At the PBE0-D3(BJ)/SMD//B3LYP-D4 level, the aqueous cleavage of the Si-Ge bond of SiH2(GeH3)-GeH3 (a cluster model of SiGe) by HCl (3 further explicit waters, etchant at 1 mol/L, its parts already together, direct path with no adduct) (remark: this method missed its lab check; the change with temperature is unreliable; rough, as its top isn't a saddle; ωB97M-V's barriers for Ge and SiGe are far above those from measured etch rates) shows a log10 of the Eyring rate per bond in s⁻¹ (80 °C, 1 mol/L of preassociated etchant) of -5.6.
According to LC-ωPBE-D3(BJ)/SMD//B3LYP-D4, Si–Si bond cleavage by water in the presence of aqueous F⁻ in the Si model cluster SiH(SiH₃)₂-SiH₃ (associative attack at 1 molar etchant, with 3 more water molecules included explicitly) (remark: this method missed its lab check; the change with temperature is unreliable) has a log10 of the Eyring rate per bond in s⁻¹ (80 °C, 1 mol/L of etchant) of -9.2.
According to LC-ωPBE-D3(BJ)/SMD//B3LYP-D4, the aqueous cleavage of the Si-Ge bond of SiH2(GeH3)-GeH3 (a cluster model of SiGe) by NH3 (3 further explicit waters, etchant at 1 mol/L, direct path with no adduct) (remark: this method missed its lab check; the change with temperature is unreliable; ωB97M-V's barriers for Ge and SiGe are far above those from measured etch rates) has a log10 of the Eyring rate per bond in s⁻¹ (80 °C, 1 mol/L of etchant) of -8.4.
According to LC-ωPBE-D3(BJ)/SMD//B3LYP-D4, the aqueous cleavage of the B-O bond of [B(OH)3-OH]⁻ by H2O2 (keeping its O-O bond) (3 additional explicit water molecules, 1 M etchant, dissociative pathway) (remark: this method missed its lab check; the change with temperature is unreliable) has a log10 of the Eyring rate per bond in s⁻¹ (80 °C, 1 mol/L of etchant) of 2.9.
According to ωB97M-V/C-PCM//B3LYP-D4, the aqueous oxidation of the Si-H bond of Si(NH2)3-H (a cluster model of hydrogen-rich nitride or polysilazane) by HO2⁻ (extra explicit H2O: 3, etchant: 1 mol/L, reaction type: multistep oxidation) (remark: this method missed its lab check; the change with temperature is unreliable; probably too high, as this functional overestimates saddles with a long O-O bond) has a log10 of the Eyring rate per bond in s⁻¹ (80 °C, 1 mol/L of etchant) of 1.2.
According to PBE0-D3(BJ)/SMD//B3LYP-D4, Ge-Si bond breaking by HF(aq) in SiGe modeled as a GeH₂(OH)-SiH₃ cluster (explicit solvation by 3 extra waters, 1 molar etchant, direct channel, not via an adduct) (remark: this method missed its lab check; the change with temperature is unreliable; ωB97M-V's barriers for Ge and SiGe are far above those from measured etch rates) has a log10 of the Eyring rate per bond in s⁻¹ (80 °C, 1 mol/L of etchant) of -10.0.
According to ωB97M-V/C-PCM//B3LYP-D4, the aqueous cleavage of the B-O bond of B(OH)2-OSi(OH)3 (a cluster model of borosilicate glass) by water (helped by H2PO4⁻) (associative attack at 1 molar etchant, with 3 more water molecules included explicitly) (remark: this method missed its lab check; the change with temperature is unreliable) has a log10 of the Eyring rate per bond in s⁻¹ (80 °C, 1 mol/L of etchant) of 7.2 and a log10 of the Eyring rate per bond in s⁻¹ (160 °C, 1 mol/L of etchant) of 6.2.
At the PBE0-D3(BJ)/SMD//B3LYP-D4 level, the aqueous cleavage of the Si-Si bond of SiF-Si under the dimer of a nine-atom cage cut from Si(100) and capped with H (a cluster model of silicon) by HF2⁻ (3 further explicit waters, etchant at 1 mol/L, associative path) (remark: this method missed its lab check; the change with temperature is unreliable; rough, as its top isn't a saddle; B3LYP-D4 and ωB97M-V disagree, so the saddle may be misplaced) shows a log10 of the Eyring rate per bond in s⁻¹ (80 °C, 1 mol/L of etchant) of -1.0.
According to r²SCAN-D4/SMD//B3LYP-D4, the aqueous cleavage of the Hf-N bond of Hf(NH2)3-NHHf(NH2)3 (a cluster model of a nitrogen-rich nitride of Hf) by HCl (3 further explicit waters, etchant at 1 mol/L, its parts already together, a path on which the metal first binds the new group) (remark: this method missed its lab check; the change with temperature is unreliable; rough, as its top isn't a saddle; the metal has fewer neighbors than in many solids, so may react far more easily than its film; the metal may hold too few waters; ωB97M-V's barriers on metals are below measured ones; forms with a further bridge, which can be much lower, were left out) has a log10 of the Eyring rate per bond in s⁻¹ (80 °C, 1 mol/L of preassociated etchant) of 5.6.
According to PBE0-D3(BJ)/SMD//B3LYP-D4, Si–O bond cleavage in Si(OH)₂F-OSi(OH)₃ (a cluster model of SiO₂) by OH⁻ in aqueous solution (associative attack at 1 molar etchant, with 3 more water molecules included explicitly) (remark: this method missed its lab check; the change with temperature is unreliable) has a log10 of the Eyring rate per bond in s⁻¹ (80 °C, 1 mol/L of etchant) of 6.2.
At the PBE0-D3(BJ)/SMD//B3LYP-D4 level, the aqueous cleavage of the Hf-N bond of Hf(NH2)3-NHHf(NH2)3 (a cluster model of a nitrogen-rich nitride of Hf) by acid hydrolysis with H3O⁺ (microsolvated by 3 additional H2O, c(etchant) = 1 mol/L, bond hydrolysis) (remark: this method missed its lab check; the change with temperature is unreliable; the metal has fewer neighbors than in many solids, so may react far more easily than its film; the metal may hold too few waters; ωB97M-V's barriers on metals are below measured ones; forms with a further bridge, which can be much lower, were left out) shows a log10 of the Eyring rate per bond in s⁻¹ (80 °C, 1 mol/L of etchant) of 8.6 and a log10 of the Eyring rate per bond in s⁻¹ (160 °C, 1 mol/L of etchant) of 9.6.
According to r²SCAN-D4/SMD//B3LYP-D4, the aqueous cleavage of the Si-N bond of Si(OH)3-NHSiH3 (a cluster model of silicon nitride) by F⁻ with NH4⁺ (3 further explicit waters, etchant at 1 mol/L, its parts already together, associative path) (remark: this method missed its lab check; the change with temperature is unreliable; ωB97M-V's Si-N barriers are far below those from measured etch rates) has a log10 of the Eyring rate per bond in s⁻¹ (80 °C, 1 mol/L of preassociated etchant) of 6.1.
According to DLPNO-CCSD(T)/CBS//B3LYP-D4 plus ωB97M-V/SMD solvation, Si(SiH₃)₃-H + H2O (aqueous Si–H cleavage, HF-assisted, Si cluster model) (associative attack at 1 molar etchant, with 3 more water molecules included explicitly) (remark: this method missed its lab check; the change with temperature is unreliable) has a log10 of the Eyring rate per bond in s⁻¹ (80 °C, 1 mol/L of etchant) of -12.3.
According to PBE0-D3(BJ)/SMD//B3LYP-D4, the hydrolytic cleavage of Ge–H by liquid water in the Ge(SiH₃)₂(OH)–H cluster representing SiGe (direct reaction in pure water with 3 more waters included explicitly, no intermediate adduct) (remark: this method missed its lab check; the change with temperature is unreliable; ωB97M-V's barriers for Ge and SiGe are far above those from measured etch rates) has a log10 of the Eyring rate per bond in s⁻¹ (80 °C, in pure water) of -10.9 and a log10 of the Eyring rate per bond in s⁻¹ (160 °C, in pure water) of -8.1.
At the r²SCAN-D4/SMD//B3LYP-D4 level, the aqueous reaction of water with the SiGe model cluster SiH(GeH₃)(OH)-GeH₃ that breaks the Si–Ge bond (direct reaction in pure water with 3 more waters included explicitly, no intermediate adduct) (remark: this method missed its lab check; the change with temperature is unreliable; ωB97M-V's barriers for Ge and SiGe are far above those from measured etch rates) shows a log10 of the Eyring rate per bond in s⁻¹ (80 °C, in pure water) of 0.0 and a log10 of the Eyring rate per bond in s⁻¹ (160 °C, in pure water) of 0.8.
According to r²SCAN-D4/SMD//B3LYP-D4, the breaking of the silicon-silicon bond in SiH(SiH₃)₂-SiH₃ (a molecular model of silicon) by H₃PO₄ under aqueous conditions (explicit solvation by 3 extra waters, 1 molar etchant, direct channel, not via an adduct) (remark: this method missed its lab check; the change with temperature is unreliable) has a log10 of the Eyring rate per bond in s⁻¹ (80 °C, 1 mol/L of etchant) of -10.3 and a log10 of the Eyring rate per bond in s⁻¹ (160 °C, 1 mol/L of etchant) of -7.9.
According to DLPNO-CCSD(T)/CBS//B3LYP-D4 plus ωB97M-V/SMD solvation, Si-Ge bond breaking by HF(aq) in SiGe modeled as a SiH₂F-GeH₃ cluster (associative attack at 1 molar etchant, with 3 more water molecules included explicitly) (remark: this method missed its lab check; the change with temperature is unreliable; ωB97M-V's barriers for Ge and SiGe are far above those from measured etch rates) has a log10 of the Eyring rate per bond in s⁻¹ (80 °C, 1 mol/L of etchant) of 0.0.
At the ωB97M-V/C-PCM//B3LYP-D4 level, Ge–Si oxidation by HO₂⁻(aq) in SiGe modeled as the GeH(SiH₃)(OH)-SiH₃ cluster (extra explicit H2O: 3, etchant: 1 mol/L, reaction type: multistep oxidation) (remark: this method missed its lab check; the change with temperature is unreliable; ωB97M-V's barriers for Ge and SiGe are far above those from measured etch rates) shows a log10 of the Eyring rate per bond in s⁻¹ (80 °C, 1 mol/L of etchant) of 7.7.
At the LC-ωPBE-D3(BJ)/SMD//B3LYP-D4 level, the aqueous oxidation of the Si-H bond of Si(SiH3)3-H (a cluster model of silicon) by H2O2 with F⁻ (stepwise oxidation by 1 molar preassociated etchant with 3 added explicit waters) (remark: this method missed its lab check; the change with temperature is unreliable) shows a log10 of the Eyring rate per bond in s⁻¹ (80 °C, 1 mol/L of preassociated etchant) of -10.9.
According to PBE0-D3(BJ)/SMD//B3LYP-D4, Si-Ge bond breaking by H₃PO₄(aq) in SiGe modeled as a SiH₂(GeH₃)-GeH₃ cluster (explicit solvation by 3 extra waters, 1 molar etchant, direct channel, not via an adduct) (remark: this method missed its lab check; the change with temperature is unreliable; ωB97M-V's barriers for Ge and SiGe are far above those from measured etch rates) has a log10 of the Eyring rate per bond in s⁻¹ (80 °C, 1 mol/L of etchant) of -6.2 and a log10 of the Eyring rate per bond in s⁻¹ (160 °C, 1 mol/L of etchant) of -4.5.
At the r²SCAN-D4/SMD//B3LYP-D4 level, the aqueous cleavage of the Si-O bond of Si(OH)3-OH by OH⁻ (associative attack at 1 molar etchant, with 3 more water molecules included explicitly) (remark: this method missed its lab check; the change with temperature is unreliable) shows a log10 of the Eyring rate per bond in s⁻¹ (80 °C, 1 mol/L of etchant) of 5.2.
According to r²SCAN-D4/SMD//B3LYP-D4, the aqueous oxidation of the Si-H bond of Si(SiH3)3-H (a cluster model of silicon) by H2O2 with HF (one-step oxidation by 1 molar preassociated etchant with 3 added explicit waters) (remark: this method missed its lab check; the change with temperature is unreliable; B3LYP-D4 and ωB97M-V disagree, so the saddle may be misplaced) has a log10 of the Eyring rate per bond in s⁻¹ (80 °C, 1 mol/L of preassociated etchant) of -2.1.
According to LC-ωPBE-D3(BJ)/SMD//B3LYP-D4, the aqueous cleavage of the Si-O bond of Si(OH)2-O in the ring Si(OH)2O(SiH2O) (a cluster model of strained SiO2) by F⁻ (3 further explicit waters, etchant at 1 mol/L, associative path) (remark: this method missed its lab check; the change with temperature is unreliable) has a log10 of the Eyring rate per bond in s⁻¹ (80 °C, 1 mol/L of etchant) of 6.6.
At the r²SCAN-D4/SMD//B3LYP-D4 level, the aqueous cleavage of the Hf-O bond of Hf(OH)3-OZr(OH)3 (a cluster model of doped or mixed HfO2) by HCl (3 extra explicit H2O, [preassociated etchant] = 1 M, via initial coordination of the entering group to the metal) (remark: this method missed its lab check; the change with temperature is unreliable; the metal has fewer neighbors than in many solids, so may react far more easily than its film; the metal may hold too few waters; ωB97M-V's barriers on metals are below measured ones; forms with a further bridge, which can be much lower, were left out) shows a log10 of the Eyring rate per bond in s⁻¹ (80 °C, 1 mol/L of preassociated etchant) of 2.3.
At the PBE0-D3(BJ)/SMD//B3LYP-D4 level, the oxidation of the Ge-H bond in the SiGe cluster model Ge(SiH₃)₂F-H by aqueous peracetic acid (extra explicit H2O: 3, etchant: 1 mol/L, reaction type: multistep oxidation) (remark: this method missed its lab check; the change with temperature is unreliable; B3LYP-D4 and ωB97M-V disagree, so the saddle may be misplaced; ωB97M-V's barriers for Ge and SiGe are far above those from measured etch rates) shows a log10 of the Eyring rate per bond in s⁻¹ (80 °C, 1 mol/L of etchant) of -3.3.
At the ωB97M-V/C-PCM//B3LYP-D4 level, Si–Sn bond cleavage in Si(OH)₃-SnH₃ (a cluster model of SiGeSn) by HF₂⁻ in aqueous solution (associative attack at 1 molar etchant, with 3 more water molecules included explicitly) (remark: this method missed its lab check; the change with temperature is unreliable) shows a log10 of the Eyring rate per bond in s⁻¹ (80 °C, 1 mol/L of etchant) of 4.8.
According to ωB97M-V/C-PCM//B3LYP-D4, the aqueous cleavage of the Ga-As bond of Ga(OH)2(H2O)-AsH2 (a cluster model of GaAs) by H3PO4 (1 further explicit water, etchant at 1 mol/L, a path on which the metal first binds the new group) (remark: this method missed its lab check; the change with temperature is unreliable; the metal has fewer neighbors than in many solids, so may react far more easily than its film; the metal may hold too few waters; ωB97M-V's barriers on metals are below measured ones) has a log10 of the Eyring rate per bond in s⁻¹ (80 °C, 1 mol/L of etchant) of 1.9 and a log10 of the Eyring rate per bond in s⁻¹ (160 °C, 1 mol/L of etchant) of 4.1.
According to ωB97M-V/C-PCM//B3LYP-D4, Si–Si bond breaking by F⁻ attack on SiH₂F-SiH₃ in water (cluster model for Si) (associative attack at 1 molar etchant, with 3 more water molecules included explicitly) (remark: this method missed its lab check; the change with temperature is unreliable; rough, as its top isn't a saddle) has a log10 of the Eyring rate per bond in s⁻¹ (80 °C, 1 mol/L of etchant) of 2.9.
According to r²SCAN-D4/SMD//B3LYP-D4, the aqueous cleavage of the Si-O bond of Si(SiH3)3-OH (a cluster model of silicon) by H3PO4 (3 further explicit waters, etchant at 1 mol/L, direct path with no adduct) (remark: this method missed its lab check; the change with temperature is unreliable) has a log10 of the Eyring rate per bond in s⁻¹ (80 °C, 1 mol/L of etchant) of 2.4 and a log10 of the Eyring rate per bond in s⁻¹ (160 °C, 1 mol/L of etchant) of 2.5.
According to PBE0-D3(BJ)/SMD//B3LYP-D4, aqueous Sn–N bond cleavage by H₂O₂ (O–O bond intact) in the Sn(OH)₃-NHSn(OH)₃ cluster model of an oxidized tin nitride surface (3 added explicit waters, c(etchant) = 1 mol/L, via initial addition of the new group to the metal) (remark: this method missed its lab check; the change with temperature is unreliable; a lower path may exist; the metal has fewer neighbors than in many solids, so may react far more easily than its film; the metal may hold too few waters; ωB97M-V's barriers on metals are below measured ones; forms with a further bridge, which can be much lower, were left out) has a log10 of the Eyring rate per bond in s⁻¹ (80 °C, 1 mol/L of etchant) of -2.7.
At the r²SCAN-D4/SMD//B3LYP-D4 level, the breaking of the silicon-silicon bond in Si(OH)₃-SiH₂OH (a molecular model of silicon) by HF under aqueous conditions (associative attack at 1 molar etchant, with 3 more water molecules included explicitly) (remark: this method missed its lab check; the change with temperature is unreliable) shows a log10 of the Eyring rate per bond in s⁻¹ (80 °C, 1 mol/L of etchant) of 0.0.
According to PBE0-D3(BJ)/SMD//B3LYP-D4, the splitting of Ge(OH)₃-OGe(OH)₃ (model cluster for GeO₂) at its Ge–O bond by the HF₂⁻ anion together with the NH₄⁺ cation in aqueous medium (3 additional explicit water molecules, 1 M preassociated etchant, associative pathway) (remark: this method missed its lab check; the change with temperature is unreliable) has a log10 of the Eyring rate per bond in s⁻¹ (80 °C, 1 mol/L of preassociated etchant) of 7.7.